| crystal | symmetry | case | theory | remark | result |
|---|---|---|---|---|---|
| Hf4MnRh3 | P4/mmm | +2.4% uniaxial strain along [110], other dimensions held | HSE06 hybrid DFT | - | density of states within about 0.2 eV of the Fermi level 0.407 states/eV per atom; uniaxial stress, positive in tension 6.270 GPa |
| BiSc3N | Pm-3m, No. 221 | - | rev-vdW-DF2 | - | density of states within about 0.2 eV of the Fermi level 0.882 states/eV per atom; shear modulus (Hill average) 41.51 GPa; Young's modulus (Hill average) 109.6 GPa; elastic constant C11 153.4 GPa; elastic constant C12 76.11 GPa; elastic constant C44 43.53 GPa |
| GaZnTiZr | I-4m2, No. 119 | -3.6% (001) biaxial strain | DFT (PBEsol) | - | density of states within about 0.2 eV of the Fermi level 0.754 states/eV per atom; mean Fermi velocity 3.916 10⁵ m/s; energy relative to the unstrained cell 19.76 meV/atom; mean in-plane stress, positive in tension -5.474 GPa |
| NiPtSr2O6 | R-3, No. 148 | -1.5% (11-20) biaxial strain | OFR2 | - | density of states within about 0.2 eV of the Fermi level 0.450 states/eV per atom |
| NiTa4 | I4/m, No. 87 | at the lattice parameters of Ta4Pd | HISS | - | density of states within about 0.2 eV of the Fermi level 0.801 states/eV per atom |
| CuTi4Al5 | P4/mmm | +1.5% shear strain between [001] and [110] | r2SCAN+D3(BJ)-ATM | - | density of states within about 0.2 eV of the Fermi level 0.649 states/eV per atom; energy relative to the unstrained cell 1.376 meV/atom; shear stress 1.927 GPa |
| Ga3Cu2Ti3 | P-62m, No. 189 | - | DFT (PBEsol) | - | density of states within about 0.2 eV of the Fermi level 0.769 states/eV per atom |
| ZnMnZr2 | P4/mmm, No. 123 | at 2.5 GPa | r2SCAN+rVV10 | - | density of states within about 0.2 eV of the Fermi level 0.739 states/eV per atom; mean Fermi velocity 3.415 10⁵ m/s |
| InV5 | Cmmm, No. 65 | - | N12 | - | density of states within about 0.2 eV of the Fermi level 0.882 states/eV per atom |
| Al5N3PAs | R3m, No. 160 | at the lattice parameters of Ga5N3PAs | DFT-LDA | doubtful | density of states within about 0.2 eV of the Fermi level 0.082 states/eV per atom |
| Pt2Ir3Mo | C2/m, No. 12 | at the lattice parameters of MoIr3Co2 | r2SCAN meta-GGA | - | density of states within about 0.2 eV of the Fermi level 0.699 states/eV per atom |
| dizirconium carbide | P-3m1, No. 164 | - | MS2 | - | density of states within about 0.2 eV of the Fermi level 0.652 states/eV per atom; mean Fermi velocity 3.017 10⁵ m/s |
| Ag2CuSn | Fm-3m | - | DFT (PBEsol) | - | density of states within about 0.2 eV of the Fermi level 0.224 states/eV per atom; mean Fermi velocity 11.56 10⁵ m/s |
| Bi2Tl2Ca | P63/mmc, No. 194 | - | r2SCAN meta-GGA | - | density of states within about 0.2 eV of the Fermi level 0.235 states/eV per atom |
| Mo3Nb5 | P4/mmm, No. 123 | at 20 GPa | r2SCAN meta-GGA | doubtful: the k-mesh, or the interpolation on it, may be too coarse | density of states within about 0.2 eV of the Fermi level 0.673 states/eV per atom |
| zirconium ditelluride | P63mc, No. 186 | +3.6% uniaxial deformation along [11-20], cell otherwise fixed | DFT-LDA | - | density of states within about 0.2 eV of the Fermi level 0.324 states/eV per atom |
| AgInSn | P4mm | at 4 GPa | WC | - | density of states within about 0.2 eV of the Fermi level 0.422 states/eV per atom |
| trigonal barium disilicide | P-3m1, No. 164 | +1.5% (11-20) biaxial strain | DFT (PBEsol) | - | density of states within about 0.2 eV of the Fermi level 0.355 states/eV per atom; mean Fermi velocity 5.811 10⁵ m/s; energy relative to the unstrained cell 3.748 meV/atom; mean in-plane stress, positive in tension 1.600 GPa |
| Ir5WV4 | P4/mmm, No. 123 | - | DFT (PBEsol) | - | density of states within about 0.2 eV of the Fermi level 0.977 states/eV per atom |
| Zn2Rh4TiMg | P4/mmm, No. 123 | +1.2% shear deformation between [100] and [001] | r2SCAN meta-GGA | - | density of states within about 0.2 eV of the Fermi level 0.354 states/eV per atom; energy relative to the unstrained cell 0.622 meV/atom; shear stress 1.187 GPa |
| PbIr2B2 | I4/mmm, No. 139 | at the lattice parameters of Ir2GaB2 | r2SCAN meta-GGA | - | density of states within about 0.2 eV of the Fermi level 0.348 states/eV per atom |
| PdO2F5 | P1 | +2.4% uniaxial strain along [001], other dimensions held | r2SCAN+D3(BJ) | - | density of states within about 0.2 eV of the Fermi level 0.702 states/eV per atom; energy relative to the unstrained cell 0.497 meV/atom; uniaxial stress, positive in tension 1.190 GPa |
| Au3Ir4Fe2 | C2/m, No. 12 | - | DFT (PBEsol) | - | density of states within about 0.2 eV of the Fermi level 1.111 states/eV per atom; spin polarisation near the Fermi level 15.68 %; largest spin moment on one atom 2.878 μB |
| NbHfSr2O6 | P4/mmm, No. 123 | - | DFT (PBEsol) | - | density of states within about 0.2 eV of the Fermi level 0.230 states/eV per atom |